Calculated properties

Q: What does r2SCAN meta-GGA give for PmNd2Li3Se6 in C2/m, No. 12?
A: The m*_DOS (electrons) is 1.1 m_0, the effective density of states in the conduction band at 300 K is 3e+19 cm^-3, the spacing of the two lowest CBs is 0.55 eV, the m_h* is 0.74 m_0, the hole density-of-states effective mass is 1.4 m_0 and the valence band effective density of states N_v at 300 K is 4.3e+19 cm^-3.

Task: estimate the r²SCAN+rVV10 result for C24H32Br2N4O6 in P-1, No. 2.
Answer: m*_DOS (electrons) 7.7 m_0, effective density of states in the conduction band at 300 K 5.3e+20 cm^-3, spacing of the two lowest CBs 0.03 eV, m_h* 6.0 m_0, hole density-of-states effective mass 6.1 m_0 and valence band effective density of states N_v at 300 K 3.8e+20 cm^-3

Q: What does r²SCAN+U give for TiCrLaRaO6 in F-43m, No. 216?
A: The m*_DOS (electrons) is 2.2 m_0, the effective density of states in the conduction band at 300 K is 8e+19 cm^-3, the separation between the lowest conduction band and the next one of the same spin is 0.32 eV, the m_h* is 3.5 m_0, the hole density-of-states effective mass is 4.3 m_0 and the valence band effective density of states N_v at 300 K is 2.3e+20 cm^-3.

Task: estimate the r2SCAN meta-GGA result for Pu2CuBa3O9 in C2/m, No. 12.
Answer: m*_DOS (electrons) 14 m_0, effective density of states in the conduction band at 300 K 1.3e+21 cm^-3, separation between the lowest conduction band and the next one of the same spin 0.04 eV, m_h* 6.3 m_0, hole density-of-states effective mass 5.5 m_0 and valence band effective density of states N_v at 300 K 3.3e+20 cm^-3